* Al3Ti (space group I4/mmm), interstitial H atom, alternative low-energy configuration, H coordinated to 3 Al and 2 Ti, 1.72 Å from the closest Al site of the defect-free lattice: r2SCAN (remark: not checked against measurements) ΔE without ZPE vs. the lowest-energy r2SCAN site (H next to 1 Ti and 4 Al) 0.21 eV
* Pd (space group Fm-3m), interstitial N atom, alternative low-energy site, N coordinated by 6 Pd, 1.96 Å from the nearest ideal Pd position: r2SCAN+rVV10 on rescaled r2SCAN geometries (remark: not checked against measurements; run without spin, though r2SCAN would give the crystal moments) energy relative to the most stable r2SCAN site (N with 4 Pd neighbors) excluding zero-point energy -0.02 eV
* AlNi3 (space group Pm-3m), interstitial Cl atom, another low site, Cl next to 6 Ni, host Ni displaced off the lattice sites, 1.21 Å from the nearest ideal Ni site: r2SCAN (remark: not checked against measurements; run without spin, though r2SCAN would give the crystal moments; the small cell strains the interstitial, raising its energy) energy relative to the most stable r2SCAN site (Cl with 6 Ni neighbors) excluding zero-point energy 0.00 eV
* TaN (space group P-62m), interstitial Cl, another low site, Cl takes a site of N and pushes that atom out, Cl next to 5 Ta and 6 N, host N displaced off the lattice sites, 0.16 Å from the nearest ideal N site: r2SCAN+rVV10 on rescaled r2SCAN geometries (remark: not checked against measurements; the small cell strains the interstitial, raising its energy) energy relative to the most stable r2SCAN site (Cl with 5 Ta and 3 N neighbors, host N displaced off the lattice sites) excluding zero-point energy 0.09 eV
* TiSi2 (space group Fddd), interstitial He atom, another low-energy site, He coordinated by 2 Ti and 1 Si, 1.34 Å from the closest ideal Si lattice site: r2SCAN (remark: not checked against measurements) energy relative to the most stable r2SCAN site (He with 1 Ti and 2 Si neighbors, host Si displaced off the lattice sites) excluding zero-point energy 0.04 eV
* TiN (space group Fm-3m), interstitial Ar, another low site, Ar takes a site of N and pushes that atom out, Ar next to 4 N and 6 Ti, host N displaced off the lattice sites, 0.55 Å from the nearest ideal N site: RPBE on rescaled r2SCAN geometries (remark: not checked against measurements; the small cell strains the interstitial, raising its energy) relative energy (above r2SCAN's most stable site, which has Ar next to 6 N and 6 Ti, host N displaced off the lattice sites; without zero-point energy) 0.21 eV
* Pd2Si (space group P-62m), interstitial O atom, alternative low-energy site, O coordinated by 2 Si, 1.75 Å from the nearest ideal Si position: PBEsol on rescaled r2SCAN geometries (remark: not checked against measurements) relative energy (above r2SCAN's most stable site, which has O next to 2 Si, host Si displaced off the lattice sites; without zero-point energy) -0.11 eV
* W (space group Pm-3n), interstitial H atom, alternative low-energy site, H coordinated by 4 W, 1.79 Å from the nearest ideal W position: r2SCAN+rVV10 on rescaled r2SCAN geometries (remark: not checked against measurements) energy relative to the most stable r2SCAN site (H with 4 W neighbors) excluding zero-point energy 0.24 eV
* RuSi (space group Pm-3m), interstitial O atom, alternative low-energy configuration, O coordinated to 2 Si and 2 Ru, 1.60 Å from the closest Si site of the defect-free lattice: r2SCAN (remark: not checked against measurements) energy relative to the most stable r2SCAN site (O with 2 Si neighbors) excluding zero-point energy 0.03 eV
* Hf (space group P63/mmc), interstitial H atom, alternative low-energy site, H coordinated by 6 Hf, 2.23 Å from the nearest ideal Hf position: r2SCAN (remark: not checked against measurements) energy relative to the most stable r2SCAN site (H with 4 Hf neighbors) excluding zero-point energy 0.10 eV
* AlNi (space group Pm-3m), interstitial S atom, another low-energy site, S coordinated by 4 Ni and 2 Al, 1.51 Å from the closest ideal Al lattice site: r2SCAN (remark: not checked against measurements) ΔE without ZPE vs. the lowest-energy r2SCAN site (S next to 4 Ni and 2 Al) 0.00 eV
* IrSi (space group Pnma), interstitial H atom, alternative low-energy configuration, H coordinated to 3 Ir and 2 Si, 1.75 Å from the closest Ir site of the defect-free lattice: r2SCAN+rVV10 on rescaled r2SCAN geometries (remark: not checked against measurements) ΔE without ZPE vs. the lowest-energy r2SCAN site (H next to 2 Ir and 2 Si) 0.03 eV
* Co (space group Fm-3m), interstitial F atom, ferromagnetic state, another low-lying configuration, 6-fold Co-coordinated F, offset by 1.78 Å from the nearest ideal Co position: r2SCAN on rescaled RPBE geometries (remark: not checked against measurements; this functional tends to overestimate metals' moments) relative energy (above RPBE's most stable site, which has F next to 4 Co; without zero-point energy) -0.45 eV
* W2C (space group P-31m), interstitial H atom, alternative low-energy configuration, H coordinated to 6 W and 2 C, 2.10 Å from the closest W site of the defect-free lattice: PBEsol on rescaled r2SCAN geometries (remark: not checked against measurements) ΔE without ZPE vs. the lowest-energy r2SCAN site (H next to 6 W and 2 C) 0.07 eV
* TiAlN2 (space group I41/amd), interstitial H, another low site, H next to 1 N, 0.90 Å from the nearest ideal N site: r2SCAN+rVV10 on rescaled r2SCAN geometries (remark: not checked against measurements) relative energy (above r2SCAN's most stable site, which has H next to 2 Ti and 4 N and 2 Al; without zero-point energy) 0.12 eV
* MoN (space group Pnma), interstitial H atom, alternative low-energy site, H coordinated by 1 N, 1.08 Å from the nearest ideal N position: PBEsol on rescaled r2SCAN geometries (remark: not checked against measurements) ΔE without ZPE vs. the lowest-energy r2SCAN site (H next to 3 Mo and 4 N) 0.53 eV
* Ni2Si (space group Pnma), interstitial H atom, alternative low-energy configuration, H coordinated to 3 Ni and 2 Si, 1.58 Å from the closest Ni site of the defect-free lattice: RPBE on rescaled r2SCAN geometries (remark: not checked against measurements) ΔE without ZPE vs. the lowest-energy r2SCAN site (H next to 5 Ni and 1 Si) 0.16 eV
* Mo3Al (space group Pm-3n), interstitial H, another low site, H next to 3 Mo and 1 Al, 1.70 Å from the nearest ideal Mo site: PBEsol on rescaled r2SCAN geometries (remark: not checked against measurements) ΔE without ZPE vs. the lowest-energy r2SCAN site (H next to 3 Mo and 1 Al) 0.20 eV
* Al2Pt (space group Fm-3m), interstitial Cl atom, a further low-energy defect structure, host Al shifted out of lattice positions, 2 Al and 2 Pt around the Cl atom, which lies 1.57 Å from the closest ideal Al site: RPBE on rescaled r2SCAN geometries (remark: not checked against measurements; a lower, broken-up form of the interstitial isn't counted) energy relative to the most stable r2SCAN site (Cl with 3 Pt and 4 Al neighbors, host Al displaced off the lattice sites) excluding zero-point energy 0.10 eV
* AlTi2N (space group P63/mmc), interstitial H atom, a further low-energy configuration, hydrogen surrounded by 3 titanium, 3 aluminum and 1 nitrogen atoms, 2.03 Å off the nearest undisplaced titanium position: r2SCAN (remark: not checked against measurements) ΔE without ZPE vs. the lowest-energy r2SCAN site (H next to 1 Al and 3 Ti) 0.03 eV
* Al3Sc (space group Pm-3m), interstitial H, another low site, H next to 3 Al and 1 Sc, 1.72 Å from the nearest ideal Al site: r2SCAN (remark: not checked against measurements) ΔE without ZPE vs. the lowest-energy r2SCAN site (H next to 2 Al and 2 Sc) 0.00 eV
* Cu (space group Fm-3m), interstitial P, another low site, P next to 7 Cu, 1.56 Å from the nearest ideal Cu site: r2SCAN+rVV10 on rescaled r2SCAN geometries (remark: not checked against measurements) relative energy (above r2SCAN's most stable site, which has P next to 6 Cu, host Cu displaced off the lattice sites; without zero-point energy) 0.05 eV
* NiSi (space group Pnma), interstitial F atom, alternative low-energy configuration, F coordinated to 1 Si and 3 Ni, 1.02 Å from the closest Si site of the defect-free lattice: r2SCAN+rVV10 on rescaled r2SCAN geometries (remark: not checked against measurements) relative energy (above r2SCAN's most stable site, which has F next to 1 Si and 2 Ni, host Si displaced off the lattice sites; without zero-point energy) 0.08 eV
* Mo (space group Im-3m), interstitial Br atom, alternative low-energy site, Br coordinated by 8 Mo, 1.76 Å from the nearest ideal Mo position: RPBE on rescaled r2SCAN geometries (remark: not checked against measurements; the small cell strains the interstitial, raising its energy) relative energy (above r2SCAN's most stable site, which has Br next to 5 Mo, host Mo displaced off the lattice sites; without zero-point energy) 0.08 eV